crystal & symmetry & case & theory & theoretical VBM–CBM gap [eV] & observed \\
\hline
C$_2$Cl$_4$N$_3$P & Cmcm & at 4 GPa & evGW0@PBEsol & 5.68 & - \\
InGeS$_3$ & C2/m & - & vdW-DF-cx & 0.67 & - \\
Ti3Co2NiSi3 & Cm & -0.75% biaxial strain in the (001) plane & optPBE-vdW & 0.00 & - \\
Sn$_3$Hf$_2$S$_6$Se$_4$ & P3m1 & at 2 GPa & r²SCANh & 1.45 & - \\
CO2-III & Cmce & - & HSE06+D3 & 8.33 & - \\
Al$_3$Au$_2$PtZr$_2$Hf & Amm2 & -1.5% biaxial strain in the (001) plane & DFT (r2SCAN) & 0.00 & - \\
Pt$_2$TaS$_2$Se$_4$ & P3m1 & +1% uniaxial strain along [11-20] & rev-vdW-DF2 & 0.00 & - \\
demicheleite-(Br) (BiSBr) & - & - & HSE06@PBE & 2.63 & band gap 1.88 eV (SbSI type) \\
SnInNaTe$_4$ & I$\bar{4}$ & - & ωB97X & 5.98 & - \\
Hf2CoIn & P4/mmm & spins alternating (110) planes & HISS & 0.00 & - \\
NiAg2Mn2O6 & R3 & at 6 GPa & SCAN0 & 4.13 & - \\
BiYMg$_2$O$_6$ & R3 & - & DFT (r2SCAN) & 2.28 & - \\
Pb3SnHgTe5 & R3m & - & evGW0@r²SCAN & 0.40 & - \\
ZnNi$_3$O$_7$ & R$\bar{3}$ & +1% biaxial strain in the (0001) plane & DD-RSH-CAM & 2.90 & - \\
SrHfTeO6 & P312 & on the lattice of SrPtTeO6 & mBJ & 5.22 & - \\
C$_{10}$H$_4$Br$_2$N$_4$S$_4$ & P2$_1$/c & at 3 GPa & HSE06+D3(BJ) & 1.89 & - \\
GeSiC & Ima2 & - & WC & 0.00 & - \\
Pt3Ni5Ge3Si5 & Cm & at 9 GPa & hybrid DFT (HSE06) & 0.00 & - \\
ErCuGe & P63/mmc & - & DFT (r2SCAN) & 0.00 & - \\
AgSnTlS3 & Cmcm & +0.8% biaxial strain in the (001) plane & hybrid DFT (HSE06) & 0.98 & - \\
Ni$_5$Mo & P$\bar{6}$2m & at 5 GPa & LAK & 0.00 & - \\
FeAcLiH$_6$ & P3m1 & - & hybrid DFT (HSE06) & 2.82 & - \\
WOF4 & C2/c & on the lattice of ReOF4 & DFT (r2SCAN) & 4.88 & - \\
AuLa$_3$O$_6$ & P2/m & - & evGW0@r²SCAN & 3.83 & - \\